Simulation summary

Crystal & Space group & Method & C44 [GPa] & C55 [GPa] & C66 [GPa] \\
\hline
Ruddlesden–Popper Li$_{2}$SrNb$_{2}$O$_{7}$ & #63 & r2SCAN & 123 & 65.4 & 70.4 \\